Computed values

[RPBE//r2SCAN+rVV10] clean InSb (110), reaction GaCl(g) → GaCl* (adsorption of a growth species), 1.80 nm² supercell (remark: not checked against measurements): adsorption energy E_ads (negative if bound) = -0.42 eV
[rev-vdW-DF2] adatom of sulfur on the ZrSi₂(021) surface terminated by silicon atoms, a, b, c with c < a < b, 1.6 atoms of S per nm², most favourable site (remark: this method missed its lab check on pure metals): energy of adsorption per S atom from H₂S gas with release of H₂ gas (negative for an exothermic process) = -2.18 eV